Relaxed structures from a DFT study of an O vacancy near the interface of GeO2 on Ge(111)

They can include metastable forms and reference structures, such as a clean host or a free molecule. Learned potentials proposed many of the starting structures, and made any amorphous part.

A periodic cell (Ge119H4O63, charge +1, net moment 1 μB), relaxed in r2SCAN:
186
Lattice="12.0419 0 0 -2.007 10.4286 0 0.332 0.7601 27.855" pbc="T T T"
Ge 4.214 0.227 0.815
Ge 6.181 3.685 0.776
Ge 4.097 7.214 0.852
Ge 11.915 0.296 0.971
Ge 2.106 3.597 0.95
Ge -0.026 7.136 0.983
Ge 10.072 3.747 1.147
Ge 8.127 0.217 1.165
Ge 8.17 7.278 1.179
Ge 0.024 9.552 1.452
Ge 2.085 6.004 1.578
Ge 6.092 6.028 1.59
Ge 4.162 2.53 1.662
Ge 0.056 2.574 1.81
Ge 8.069 2.561 1.84
Ge 4.08 9.454 1.796
Ge 10.084 6.032 1.985
Ge 8.08 9.526 2.034
Ge 0.066 9.53 4.032
Ge 4.126 2.537 4.14
Ge 2.072 6.013 4.079
Ge 6.09 6.009 4.103
Ge 0.081 2.561 4.245
Ge 4.089 9.494 4.234
Ge 8.077 2.577 4.276
Ge 10.1 6.023 4.391
Ge 8.103 9.511 4.42
Ge 4.068 4.862 4.944
Ge 2.041 8.334 4.942
Ge 2.096 1.385 4.973
Ge 6.085 1.384 5.048
Ge 6.065 8.296 5.048
Ge 10.096 1.435 5.076
Ge 0.105 4.87 5.053
Ge 8.041 4.888 5.093
Ge 10.149 8.373 5.091
Ge 4.054 4.854 7.416
Ge 2.056 8.338 7.428
Ge 2.083 1.388 7.452
Ge 6.09 1.403 7.491
Ge 10.091 1.433 7.504
Ge 0.092 4.861 7.496
Ge 8.048 4.89 7.544
Ge 6.067 8.316 7.495
Ge 10.121 8.368 7.553
Ge 4.083 0.233 8.256
Ge 12.088 0.28 8.308
Ge 2.075 3.691 8.328
Ge 6.024 3.719 8.317
Ge 10.086 3.749 8.299
Ge 0.078 7.169 8.305
Ge 4.047 7.151 8.268
Ge 6.088 10.651 8.274
Ge 8.071 7.208 8.357
Ge 10.074 3.763 10.743
Ge 4.069 7.136 10.728
Ge 0.078 7.165 10.743
Ge 2.097 10.67 10.7
Ge 6.1 10.655 10.722
Ge 12.077 0.301 10.763
Ge 2.066 3.696 10.815
Ge 5.997 3.722 10.776
Ge 8.051 7.203 10.835
Ge 8.037 2.572 11.443
Ge 0.057 9.522 11.381
Ge 4.09 9.46 11.465
Ge -0.001 2.619 11.643
Ge 2.074 6.021 11.635
Ge 10.086 6.07 11.589
Ge 8.09 9.536 11.639
Ge 4.039 2.501 11.688
Ge 6.029 6.01 11.691
Ge 0.063 9.509 13.761
Ge 7.986 2.626 13.856
Ge 4.143 9.415 13.889
Ge 10.07 6.071 14.037
Ge -0.014 2.703 14.144
Ge 2.08 6.053 14.115
Ge 8.11 9.543 14.135
Ge 4.004 2.441 14.206
Ge 6.015 5.955 14.207
Ge 6.11 1.256 14.685
Ge 9.931 1.505 14.712
Ge 2.053 8.456 14.667
Ge 1.87 1.285 14.76
Ge 8.096 4.867 14.808
Ge 10.2 8.397 14.754
Ge 6.117 8.315 14.874
Ge 0.027 5.054 14.966
Ge 3.963 4.738 15.051
H 8.315 4.733 16.311
O 6.599 0.71 16.375
O 1.924 8.939 16.392
O 1.333 0.986 16.451
O -1.247 8.472 16.474
O 9.369 1.757 16.553
O 6.356 8.41 16.659
O 3.815 4.353 16.792
O 3.961 7.152 17.264
Ge -1.199 9.995 17.323
Ge 7.633 1.647 17.367
Ge 0.274 5.528 17.399
O 6.783 3.115 17.634
O 6.337 5.753 17.749
Ge 2.484 7.982 17.74
O 9.1 10.168 17.66
Ge 5.606 7.347 17.83
O 1.149 4.086 17.962
Ge 10.158 1.096 18.107
O 10.718 5.713 18.089
O 1.237 6.83 18.114
Ge 2.868 3.925 18.189
O 3.168 2.231 18.499
O 8.498 0.946 18.724
O 11.112 2.404 18.698
O -0.182 9.997 18.739
Ge 6.898 4.456 18.766
O 2.977 9.029 19.024
O 8.578 7.362 19.131
O 8.562 4.536 19.258
Ge 9.592 5.953 19.384
O 5.831 7.968 19.442
Ge 2.449 1.026 19.542
O 3.396 4.918 19.543
O 6.014 4.084 20.214
Ge 7.401 8.052 20.232
Ge 11.743 2.556 20.34
O 7.849 9.741 20.352
O 1.137 1.61 20.529
O 1.732 10.965 20.583
O 0.1 4.196 20.689
Ge 2.411 9.338 20.677
Ge 4.467 4.566 20.875
O 10.201 6.162 20.991
O 10.424 1.969 21.325
O 7.314 7.131 21.726
O 3.846 9.586 21.706
Ge -0.494 5.408 21.818
O 4.663 6.015 21.823
O 0.793 6.625 21.821
Ge 7.97 10.766 21.768
O 3.86 3.259 21.851
O 9.345 10.09 22.609
O 6.45 10.753 22.603
O 0.447 9.427 22.701
Ge 5.993 6.637 22.783
Ge 1.011 7.797 23.09
H 11.17 4.864 23.172
Ge 3.991 8.993 23.346
O 2.116 1.749 23.432
Ge 3.4 2.935 23.495
H 6.576 10.977 23.538
O 2.664 7.869 23.624
O 5.425 8.045 23.634
O 6.477 5.408 23.967
Ge 0.147 10.543 24.036
O 2.759 4.406 24.202
Ge 9.242 9.792 24.313
O -0.071 7.318 24.375
O 4.724 2.362 24.499
O 8.772 8.137 24.494
O 4.115 10.282 24.532
O 8.029 10.882 24.937
O -1.25 10.164 24.985
O 1.392 10.327 25.241
Ge 4.889 0.808 25.328
Ge 6.219 5.474 25.719
O 9.868 3.084 25.763
Ge 2.959 5.019 25.824
O 9.276 5.792 25.824
Ge 0.402 6.65 25.906
O -0.138 4.993 25.976
Ge 8.52 7.344 26.016
O 2.128 6.533 26.077
O 4.557 5.572 26.174
O 6.822 7.024 26.269
Ge 10.097 1.459 26.365
Ge 10.295 4.574 26.589
O 6.851 4.267 26.843
O 5.231 1.08 27
O 2.481 3.881 27.056
O -0.206 7.718 27.123
O 8.695 0.921 27.249
O 11.656 1.343 27.151
H 4.41 8.141 27.191
O 8.942 8.411 27.317

A periodic cell (Ge119H4O63, charge +2), relaxed in r2SCAN:
186
Lattice="12.0419 0 0 -2.007 10.4286 0 0.332 0.7601 27.855" pbc="T T T"
Ge 6.154 3.707 0.722
Ge 4.21 0.208 0.864
Ge 4.105 7.217 0.878
Ge 11.97 0.272 0.976
Ge 2.176 3.631 0.986
Ge -0.003 7.144 0.989
Ge 8.181 0.209 1.096
Ge 10.121 3.737 1.132
Ge 8.173 7.268 1.186
Ge 0.047 9.54 1.532
Ge 2.099 6.021 1.628
Ge 6.093 6.026 1.615
Ge 4.196 2.522 1.709
Ge 0.105 2.566 1.79
Ge 8.079 2.563 1.759
Ge 4.122 9.472 1.784
Ge 10.1 6.026 1.968
Ge 8.107 9.527 2.031
Ge 2.074 6.019 4.126
Ge 6.092 6.005 4.131
Ge 0.074 9.529 4.092
Ge 4.14 2.532 4.188
Ge 0.093 2.558 4.244
Ge 8.08 2.574 4.231
Ge 4.111 9.501 4.233
Ge 10.109 6.023 4.385
Ge 8.11 9.512 4.423
Ge 2.098 1.393 5.013
Ge 4.072 4.862 4.984
Ge 2.062 8.345 4.968
Ge 6.106 1.384 5.069
Ge 10.096 1.437 5.077
Ge 0.103 4.865 5.073
Ge 8.05 4.878 5.087
Ge 6.072 8.301 5.064
Ge 10.147 8.368 5.111
Ge 2.07 1.405 7.498
Ge 6.09 1.41 7.52
Ge 10.079 1.432 7.525
Ge 0.076 4.868 7.523
Ge 4.043 4.868 7.465
Ge 8.04 4.888 7.55
Ge 6.057 8.329 7.519
Ge 2.057 8.356 7.455
Ge 10.11 8.37 7.574
Ge 4.074 0.249 8.291
Ge 8.08 0.228 8.327
Ge 12.079 0.278 8.346
Ge 10.069 3.747 8.319
Ge 0.075 7.185 8.32
Ge 4.037 7.172 8.309
Ge 2.056 3.712 8.376
Ge 6.017 3.726 8.351
Ge 8.058 7.21 8.366
Ge 2.069 10.699 10.744
Ge 12.059 0.296 10.814
Ge 5.975 3.734 10.821
Ge 10.042 3.762 10.765
Ge 0.064 7.191 10.762
Ge 4.038 7.172 10.776
Ge 8.025 7.214 10.842
Ge 6.063 10.665 10.791
Ge 2.024 3.731 10.874
Ge 8.011 2.584 11.516
Ge 0.053 9.531 11.457
Ge 10.067 6.083 11.564
Ge 4.035 9.486 11.558
Ge 3.994 2.534 11.729
Ge -0.041 2.617 11.673
Ge 6.001 6.033 11.707
Ge 2.043 6.068 11.698
Ge 8.06 9.537 11.679
Ge 7.954 2.65 13.942
Ge 0.058 9.517 13.86
Ge 10.038 6.084 13.996
Ge 4.056 9.471 14.006
Ge -0.097 2.68 14.169
Ge 5.971 5.982 14.215
Ge 2.032 6.116 14.2
Ge 8.065 9.528 14.177
Ge 3.919 2.473 14.25
Ge 1.787 1.296 14.813
Ge 6.029 1.336 14.756
Ge 9.867 1.468 14.822
Ge 8.068 4.929 14.813
Ge 10.166 8.384 14.766
Ge -0.031 5.032 14.928
Ge 6.036 8.336 14.9
Ge 2.008 8.502 14.942
Ge 3.918 4.781 15.066
H 8.33 4.934 16.308
O 6.364 0.93 16.514
O 1.214 0.953 16.493
O -1.265 8.419 16.496
O 9.303 1.565 16.65
O 6.127 8.48 16.696
O 1.909 8.965 16.714
O 3.805 4.583 16.853
Ge -1.334 9.948 17.33
Ge 7.609 1.725 17.381
Ge 0.129 5.403 17.354
O 7.162 3.376 17.555
O 8.954 10.019 17.583
O 3.818 7.218 17.794
O 1.096 4.009 17.916
O 6.324 5.906 17.92
O 10.537 5.511 18.016
Ge 5.526 7.461 17.971
O 1 6.715 18.141
Ge 2.242 7.91 18.075
O 3.161 2.244 18.249
Ge 2.829 3.972 18.157
Ge 9.976 0.795 18.324
O 8.266 0.91 18.793
O 10.956 2.156 18.772
Ge 6.946 4.553 18.825
O -0.356 10.061 18.793
O 8.739 7.575 19.012
Ge 2.367 1.151 19.342
Ge 9.638 6.104 19.378
O 5.943 8.255 19.472
O 3.246 4.802 19.658
O 8.432 4.858 19.683
O 2.284 8.488 19.74
O 5.881 3.832 19.989
Ge 7.566 8.239 20.115
O 7.986 10.009 20.174
Ge 11.704 2.597 20.28
O 3.702 0.769 20.415
O 1.238 1.902 20.43
O -0.18 4.298 20.441
Ge 4.524 4.545 20.823
O 10.471 6.549 20.846
Ge 2.21 9.678 20.969
O 10.627 2.049 21.548
O 4.986 6.063 21.564
O 7.561 7.334 21.615
Ge -0.509 5.453 21.706
Ge 8.04 10.857 21.755
O 1.05 6.302 21.859
O 3.661 9.82 21.893
O 4.077 3.363 21.998
O 0.93 9.19 22.334
O 9.281 9.872 22.48
O 6.467 10.835 22.48
Ge 6.244 6.698 22.617
H 11.017 4.927 23.022
Ge 1.342 7.507 23.043
O 2.364 1.484 23.07
O 5.662 8.158 23.394
Ge 4.148 8.981 23.371
H 6.544 11.011 23.431
Ge 3.424 2.831 23.49
O 2.993 7.645 23.5
O 6.821 5.542 23.82
Ge 0.364 10.338 23.761
Ge 9.329 9.667 24.206
O 2.426 4.027 24.282
O 0.148 7.465 24.293
O 4.717 2.246 24.529
O 8.9 8.023 24.513
O -1.058 9.975 24.638
O 4.287 10.191 24.634
O 8.234 10.859 24.849
O 1.601 10.045 24.933
O 4.517 5.521 25.223
Ge 2.952 11.118 25.314
Ge 6.217 5.49 25.515
Ge 2.961 4.936 25.693
O 10.004 3.033 25.761
O -0.226 5.123 25.81
Ge 0.448 6.723 25.869
O 9.07 5.657 25.959
O 2.164 6.466 25.985
Ge 8.457 7.288 26.028
O 6.727 7.038 26.178
Ge 10.247 1.393 26.324
Ge 10.316 4.562 26.576
O 6.534 4.277 26.754
O 5.125 0.91 27.003
O 11.805 1.2 27.099
O 2.762 3.943 27.096
O -0.108 7.809 27.081
O 8.826 0.852 27.181
H 4.401 8.076 27.207
O 8.909 8.363 27.304

A periodic cell (Ge119H4O63), relaxed in r2SCAN:
186
Lattice="12.0419 0 0 -2.007 10.4286 0 0.332 0.7601 27.855" pbc="T T T"
Ge 4.228 0.252 0.792
Ge 6.198 3.698 0.775
Ge -0.028 7.157 0.831
Ge 4.107 7.238 0.832
Ge 2.113 3.625 0.936
Ge 11.929 0.323 0.971
Ge 10.124 3.769 1.073
Ge 8.141 0.253 1.155
Ge 8.176 7.288 1.176
Ge 0.036 9.56 1.397
Ge 2.075 6.037 1.522
Ge 4.172 2.551 1.646
Ge 6.095 6.044 1.581
Ge 0.077 2.596 1.818
Ge 8.114 2.599 1.812
Ge 4.092 9.479 1.781
Ge 10.119 6.05 1.923
Ge 8.09 9.542 2.021
Ge 2.072 6.036 4.038
Ge 0.074 9.536 3.994
Ge 4.133 2.552 4.123
Ge 6.096 6.023 4.092
Ge 0.091 2.577 4.247
Ge 4.099 9.51 4.219
Ge 8.101 2.6 4.253
Ge 10.123 6.04 4.341
Ge 8.11 9.525 4.408
Ge 4.067 4.879 4.924
Ge 2.047 8.348 4.925
Ge 2.106 1.389 4.958
Ge 6.101 1.404 5.027
Ge 0.118 4.889 5.041
Ge 6.072 8.309 5.042
Ge 10.107 1.447 5.075
Ge 8.061 4.909 5.069
Ge 10.16 8.383 5.071
Ge 2.088 1.389 7.442
Ge 4.054 4.861 7.403
Ge 2.06 8.343 7.416
Ge 6.099 1.41 7.475
Ge 10.097 1.435 7.505
Ge 0.097 4.87 7.487
Ge 8.059 4.899 7.526
Ge 6.07 8.32 7.491
Ge 10.127 8.369 7.539
Ge 4.091 0.237 8.249
Ge 8.097 0.225 8.277
Ge 12.096 0.278 8.309
Ge 2.078 3.693 8.324
Ge 6.03 3.727 8.303
Ge 10.091 3.753 8.296
Ge 0.083 7.174 8.305
Ge 4.048 7.154 8.267
Ge 8.076 7.212 8.355
Ge 10.076 3.758 10.742
Ge 4.064 7.13 10.732
Ge 0.079 7.16 10.746
Ge 6.097 10.648 10.728
Ge 2.099 10.665 10.698
Ge 2.065 3.692 10.817
Ge 5.998 3.718 10.769
Ge 8.05 7.198 10.836
Ge 10.073 10.719 10.768
Ge 8.037 2.566 11.447
Ge 0.063 9.515 11.394
Ge 4.086 9.451 11.479
Ge -0.003 2.609 11.649
Ge 10.083 6.064 11.594
Ge 4.039 2.495 11.69
Ge 2.07 6.015 11.654
Ge 6.025 6.002 11.696
Ge 8.088 9.53 11.65
Ge 0.07 9.488 13.777
Ge 7.982 2.612 13.861
Ge 4.129 9.395 13.907
Ge 10.063 6.055 14.044
Ge 2.062 6.037 14.144
Ge 3.996 2.425 14.213
Ge -0.024 2.685 14.151
Ge 5.999 5.935 14.216
Ge 8.103 9.525 14.151
Ge 6.107 1.241 14.691
Ge 9.921 1.488 14.736
Ge 2.048 8.437 14.727
Ge 1.859 1.263 14.77
Ge 8.085 4.853 14.813
Ge 10.198 8.382 14.764
Ge 6.108 8.293 14.889
Ge 0.008 5.027 14.989
Ge 3.945 4.714 15.077
H 8.3 4.717 16.315
O 6.607 0.693 16.372
O 1.933 8.914 16.447
O 1.321 0.956 16.452
O -1.237 8.452 16.474
O 9.364 1.737 16.57
O 6.344 8.37 16.669
O 3.796 4.293 16.805
O 3.946 7.121 17.264
Ge -1.207 9.97 17.343
Ge 7.626 1.624 17.39
Ge 0.244 5.47 17.426
O 9.075 10.117 17.618
O 6.764 3.081 17.661
O 6.321 5.715 17.756
Ge 5.585 7.309 17.845
Ge 2.471 7.939 17.808
O 1.133 4.027 17.946
Ge 10.154 1.042 18.122
O 10.689 5.66 18.113
O 1.208 6.776 18.094
Ge 2.848 3.863 18.212
O 3.142 2.176 18.524
O 8.492 0.899 18.733
O 11.151 2.313 18.706
Ge 6.874 4.427 18.795
O -0.223 9.968 18.769
O 2.944 8.884 19.147
O 8.571 7.305 19.166
O 8.541 4.486 19.274
Ge 9.584 5.895 19.436
O 5.83 7.935 19.448
O 3.374 4.885 19.544
Ge 2.478 0.958 19.61
O 5.981 4.074 20.239
Ge 7.392 8.01 20.255
Ge 11.756 2.497 20.362
O 7.851 9.697 20.375
O 1.161 1.578 20.583
O 1.786 10.879 20.57
O 0.053 4.151 20.671
Ge 2.352 9.181 20.831
Ge 4.427 4.552 20.898
O 10.173 6.092 21.044
O 10.404 1.923 21.31
O 0.821 6.53 21.746
O 3.908 9.587 21.69
Ge -0.472 5.368 21.849
O 4.626 6.012 21.83
O 7.282 7.097 21.75
Ge 7.962 10.73 21.79
O 3.809 3.252 21.874
O 9.345 10.092 22.64
O 6.448 10.724 22.633
Ge 1.125 7.983 22.735
O 0.28 9.59 22.709
Ge 5.945 6.638 22.805
H 11.191 4.785 23.186
Ge 4.013 9.045 23.337
Ge 3.381 2.969 23.54
O 2.057 1.84 23.6
H 6.581 10.941 23.57
O 2.627 8.03 23.701
O 5.417 8.04 23.679
O 6.411 5.397 23.992
O 0.049 7.425 24.134
Ge 0.112 10.586 24.112
O 2.823 4.494 24.206
Ge 9.257 9.801 24.344
O 4.733 2.399 24.509
O 8.783 8.142 24.504
O 4.154 10.339 24.54
O 8.018 10.874 24.964
O -1.284 10.217 25.087
Ge 4.905 0.835 25.319
O 1.386 10.39 25.3
O 9.939 3.122 25.713
Ge 6.193 5.484 25.742
Ge 0.451 6.789 25.671
O -0.129 5.123 25.78
Ge 2.946 5.081 25.839
O 9.218 5.779 25.86
Ge 8.507 7.351 26.018
O 2.139 6.6 26.093
Ge 10.112 1.504 26.347
O 4.552 5.549 26.292
O 6.806 7.037 26.278
Ge 10.387 4.63 26.501
O 6.856 4.275 26.851
O 5.264 1.116 26.998
O 2.414 3.928 27.045
O -0.209 7.755 26.978
O 8.699 1.004 27.241
O 11.653 1.418 27.174
H 4.439 8.181 27.174
O 8.926 8.429 27.316

A periodic cell (Ge119H4O63, charge +2), relaxed in HSE06:
186
Lattice="12.0419 0 0 -2.007 10.4286 0 0.332 0.7601 27.855" pbc="T T T"
Ge 6.158 3.7 0.739
Ge 4.209 0.2 0.87
Ge 4.108 7.207 0.891
Ge 11.973 0.268 0.988
Ge 2.171 3.624 1.001
Ge 0.003 7.142 1.005
Ge 8.187 0.208 1.104
Ge 10.123 3.734 1.135
Ge 8.173 7.256 1.207
Ge 0.05 9.538 1.548
Ge 2.101 6.015 1.645
Ge 6.094 6.016 1.635
Ge 4.197 2.515 1.716
Ge 0.103 2.561 1.805
Ge 8.084 2.56 1.773
Ge 4.127 9.466 1.786
Ge 10.106 6.019 1.98
Ge 8.11 9.521 2.042
Ge 2.074 6.014 4.137
Ge 6.091 5.998 4.143
Ge 0.073 9.525 4.101
Ge 4.138 2.527 4.192
Ge 8.08 2.571 4.24
Ge 4.109 9.497 4.235
Ge 0.091 2.552 4.255
Ge 10.111 6.018 4.396
Ge 8.109 9.507 4.433
Ge 2.098 1.388 5.019
Ge 4.07 4.856 4.99
Ge 2.061 8.341 4.972
Ge 6.105 1.379 5.07
Ge 10.094 1.432 5.083
Ge 0.104 4.86 5.08
Ge 8.051 4.873 5.094
Ge 6.07 8.295 5.067
Ge 10.148 8.364 5.117
Ge 2.068 1.399 7.501
Ge 6.089 1.405 7.52
Ge 10.078 1.427 7.528
Ge 0.075 4.862 7.527
Ge 4.04 4.862 7.467
Ge 6.054 8.323 7.52
Ge 2.055 8.352 7.455
Ge 8.038 4.884 7.553
Ge 10.109 8.365 7.577
Ge 4.074 0.244 8.289
Ge 12.078 0.273 8.347
Ge 6.015 3.72 8.349
Ge 10.068 3.743 8.318
Ge 0.074 7.179 8.32
Ge 4.034 7.166 8.308
Ge 6.072 10.651 8.323
Ge 2.055 3.706 8.377
Ge 8.057 7.206 8.366
Ge 2.068 10.693 10.74
Ge 5.971 3.726 10.814
Ge 10.039 3.758 10.761
Ge 0.062 7.183 10.761
Ge 4.033 7.165 10.772
Ge 8.022 7.208 10.84
Ge 6.061 10.658 10.784
Ge 10.05 10.719 10.814
Ge 2.022 3.726 10.87
Ge 8.009 2.578 11.503
Ge 0.053 9.525 11.451
Ge 10.064 6.077 11.563
Ge 4.036 9.48 11.55
Ge 3.991 2.528 11.72
Ge -0.044 2.613 11.667
Ge 5.997 6.026 11.695
Ge 2.04 6.061 11.696
Ge 8.057 9.531 11.672
Ge 7.947 2.647 13.926
Ge 0.059 9.508 13.853
Ge 10.032 6.078 13.995
Ge 4.059 9.464 13.994
Ge 3.913 2.465 14.235
Ge -0.101 2.681 14.157
Ge 5.96 5.97 14.195
Ge 2.024 6.109 14.194
Ge 8.057 9.521 14.167
Ge 6.025 1.332 14.742
Ge 1.781 1.29 14.798
Ge 9.863 1.467 14.805
Ge 8.058 4.923 14.802
Ge 10.16 8.383 14.755
Ge -0.038 5.028 14.935
Ge 6.032 8.319 14.891
Ge 2.016 8.495 14.932
Ge 3.91 4.771 15.055
H 8.306 4.92 16.3
O 1.202 0.949 16.47
O 6.36 0.955 16.499
O -1.292 8.436 16.481
O 9.304 1.571 16.636
O 6.114 8.437 16.681
O 1.96 8.949 16.698
O 3.793 4.563 16.835
Ge -1.332 9.954 17.32
Ge 7.609 1.725 17.37
Ge 0.132 5.402 17.362
O 7.189 3.371 17.58
O 8.971 10.047 17.625
O 3.829 7.202 17.828
O 1.11 4.028 17.924
O 6.331 5.888 17.95
O 10.558 5.522 18.047
Ge 5.535 7.439 17.976
O 1.006 6.732 18.096
Ge 2.259 7.907 18.068
Ge 2.838 3.964 18.155
Ge 9.976 0.834 18.3
O 3.142 2.238 18.258
O 8.271 0.897 18.763
O 10.91 2.196 18.805
Ge 6.965 4.542 18.846
O -0.326 10.053 18.755
O 8.756 7.578 19.054
Ge 2.368 1.133 19.342
Ge 9.647 6.106 19.401
O 5.959 8.237 19.464
O 3.28 4.775 19.651
O 8.449 4.859 19.688
O 2.269 8.501 19.723
O 5.908 3.832 20.016
Ge 7.566 8.239 20.134
O 7.944 10.002 20.209
Ge 11.695 2.58 20.309
O 3.697 0.757 20.416
O 1.199 1.827 20.414
O -0.126 4.265 20.5
Ge 4.538 4.529 20.832
O 10.486 6.513 20.868
Ge 2.22 9.672 20.964
O 10.624 2.031 21.57
O 4.988 6.037 21.584
O 7.546 7.309 21.614
Ge -0.489 5.436 21.733
Ge 8.006 10.854 21.773
O 1.052 6.305 21.89
O 3.67 9.798 21.882
O 4.072 3.362 22.006
O 0.949 9.193 22.337
O 9.226 9.855 22.5
O 6.444 10.882 22.514
Ge 6.241 6.684 22.626
O 2.37 1.484 23.072
H 11.031 4.918 23.05
Ge 1.35 7.518 23.055
O 5.66 8.152 23.378
Ge 4.156 8.983 23.369
H 8.536 0.656 23.454
Ge 3.429 2.822 23.494
O 2.994 7.663 23.51
O 6.797 5.535 23.839
Ge 0.364 10.339 23.75
Ge 9.32 9.665 24.216
O 2.44 4.008 24.3
O 0.166 7.484 24.306
O 4.719 2.228 24.521
O 8.91 8.026 24.549
O -1.064 9.981 24.605
O 4.273 10.186 24.632
O 1.593 10.055 24.924
O 8.243 10.857 24.874
O 4.515 5.495 25.273
Ge 2.945 11.111 25.317
Ge 6.214 5.482 25.533
Ge 2.952 4.922 25.709
O 10.026 3.034 25.772
O -0.248 5.153 25.812
Ge 0.452 6.735 25.875
O 9.056 5.652 25.984
O 2.157 6.449 25.979
Ge 8.448 7.28 26.044
O 6.723 7.031 26.18
Ge 10.257 1.398 26.335
Ge 10.314 4.567 26.577
O 6.543 4.286 26.777
O 5.084 0.905 27.002
O 11.804 1.199 27.12
O 2.725 3.946 27.112
O -0.079 7.809 27.1
O 8.838 0.878 27.197
H 4.406 8.056 27.219
O 8.903 8.332 27.329

A periodic cell (Ge119H4O63, charge +1, net moment 1 μB), relaxed in HSE06:
186
Lattice="12.0419 0 0 -2.007 10.4286 0 0.332 0.7601 27.855" pbc="T T T"
Ge 4.211 0.222 0.826
Ge 6.183 3.683 0.785
Ge 4.1 7.209 0.863
Ge 11.918 0.292 0.982
Ge 2.106 3.6 0.959
Ge -0.019 7.139 0.995
Ge 10.077 3.745 1.147
Ge 8.132 0.219 1.171
Ge 8.172 7.268 1.194
Ge 0.026 9.553 1.471
Ge 2.088 6.004 1.594
Ge 6.094 6.022 1.606
Ge 4.165 2.528 1.667
Ge 0.058 2.572 1.818
Ge 8.074 2.562 1.847
Ge 4.085 9.453 1.799
Ge 10.092 6.028 1.993
Ge 8.082 9.521 2.042
Ge 0.066 9.53 4.04
Ge 4.127 2.536 4.143
Ge 2.073 6.013 4.089
Ge 6.091 6.006 4.112
Ge 4.09 9.494 4.237
Ge 0.082 2.559 4.25
Ge 8.079 2.579 4.282
Ge 10.104 6.022 4.398
Ge 8.103 9.51 4.428
Ge 4.07 4.86 4.948
Ge 2.042 8.335 4.946
Ge 2.098 1.385 4.978
Ge 6.086 1.384 5.048
Ge 6.065 8.294 5.05
Ge 10.097 1.434 5.077
Ge 0.109 4.867 5.057
Ge 8.044 4.888 5.097
Ge 10.152 8.373 5.095
Ge 4.053 4.853 7.417
Ge 2.057 8.338 7.428
Ge 2.083 1.387 7.453
Ge 6.091 1.402 7.489
Ge 10.092 1.432 7.504
Ge 0.093 4.859 7.497
Ge 8.049 4.89 7.545
Ge 6.066 8.314 7.495
Ge 10.121 8.367 7.555
Ge 4.085 0.232 8.254
Ge 12.09 0.279 8.308
Ge 2.076 3.689 8.328
Ge 6.024 3.719 8.314
Ge 10.087 3.749 8.295
Ge 4.046 7.149 8.265
Ge 0.079 7.168 8.302
Ge 6.088 10.65 8.268
Ge 8.072 7.208 8.356
Ge 10.074 3.763 10.737
Ge 4.066 7.134 10.722
Ge 0.078 7.162 10.738
Ge 2.097 10.67 10.696
Ge 6.1 10.654 10.713
Ge 12.077 0.301 10.761
Ge 2.066 3.695 10.811
Ge 5.994 3.72 10.77
Ge 8.05 7.202 10.83
Ge 8.037 2.571 11.43
Ge 0.058 9.52 11.372
Ge 4.092 9.459 11.454
Ge -0.003 2.62 11.637
Ge 2.072 6.019 11.63
Ge 10.086 6.069 11.581
Ge 8.089 9.536 11.629
Ge 4.038 2.5 11.682
Ge 6.027 6.009 11.681
Ge 7.981 2.629 13.841
Ge 0.066 9.504 13.752
Ge 4.146 9.414 13.876
Ge 10.066 6.071 14.027
Ge -0.016 2.708 14.133
Ge 2.075 6.051 14.108
Ge 8.105 9.542 14.12
Ge 3.999 2.438 14.195
Ge 6.006 5.95 14.19
Ge 1.864 1.282 14.745
Ge 6.109 1.257 14.671
Ge 9.928 1.508 14.698
Ge 10.194 8.4 14.739
Ge 2.061 8.455 14.66
Ge 8.091 4.87 14.794
Ge 6.116 8.308 14.862
Ge 3.957 4.734 15.042
Ge 0.021 5.057 14.969
H 8.304 4.739 16.297
O 6.595 0.731 16.36
O 1.321 0.975 16.424
O 1.957 8.93 16.381
O 9.371 1.758 16.537
O -1.28 8.487 16.458
O 6.345 8.391 16.641
O 3.795 4.351 16.778
Ge 7.639 1.65 17.348
O 3.968 7.144 17.286
Ge -1.212 9.999 17.311
Ge 0.271 5.533 17.404
O 6.816 3.123 17.623
Ge 2.494 7.982 17.736
O 9.106 10.201 17.68
O 6.347 5.753 17.763
Ge 5.615 7.34 17.826
O 1.153 4.104 17.964
Ge 10.157 1.125 18.096
O 10.731 5.737 18.112
O 1.239 6.839 18.082
Ge 2.866 3.917 18.18
O 3.138 2.221 18.472
O 8.503 0.956 18.7
O 11.086 2.428 18.718
O -0.184 9.999 18.712
Ge 6.909 4.45 18.762
O 2.972 9.022 19.026
O 8.599 7.381 19.166
O 8.562 4.559 19.257
Ge 9.596 5.964 19.396
O 5.848 7.963 19.43
Ge 2.44 1.018 19.521
O 3.406 4.875 19.547
O 6.017 4.059 20.193
Ge 7.399 8.056 20.243
Ge 11.738 2.552 20.35
O 7.799 9.746 20.381
O 1.121 1.592 20.495
O 1.724 10.968 20.556
O 0.116 4.173 20.733
Ge 2.424 9.358 20.672
Ge 4.483 4.539 20.871
O 10.2 6.127 21.003
O 10.429 1.964 21.334
O 7.304 7.124 21.724
O 3.84 9.614 21.711
Ge -0.491 5.399 21.833
O 4.688 5.986 21.81
O 0.776 6.628 21.825
Ge 7.941 10.778 21.782
O 3.891 3.251 21.868
O 9.3 10.078 22.617
O 6.437 10.817 22.635
O 0.437 9.43 22.695
Ge 5.994 6.625 22.779
Ge 1.005 7.807 23.078
H 11.176 4.867 23.193
Ge 3.989 8.997 23.338
O 2.127 1.749 23.423
Ge 3.41 2.926 23.499
O 2.659 7.88 23.588
O 5.416 8.041 23.601
H 6.584 11.023 23.569
O 6.47 5.414 23.977
Ge 0.141 10.547 24.022
O 2.766 4.382 24.218
Ge 9.233 9.793 24.319
O -0.055 7.339 24.379
O 4.724 2.338 24.498
O 8.788 8.138 24.521
O 4.1 10.26 24.545
O -1.259 10.187 24.962
O 8.029 10.876 24.958
O 1.385 10.325 25.218
Ge 4.881 0.793 25.331
Ge 6.216 5.473 25.724
O 9.904 3.083 25.771
Ge 2.957 5.017 25.826
O 9.255 5.78 25.853
Ge 0.414 6.673 25.904
O -0.144 5.028 25.977
Ge 8.514 7.336 26.027
O 2.135 6.533 26.056
O 4.555 5.556 26.166
O 6.818 7.021 26.263
Ge 10.109 1.461 26.373
Ge 10.305 4.579 26.587
O 6.836 4.275 26.856
O 5.193 1.061 27.004
O 2.47 3.904 27.068
O -0.17 7.731 27.133
O 11.656 1.321 27.167
H 4.416 8.127 27.201
O 8.707 0.951 27.262
O 8.941 8.378 27.337
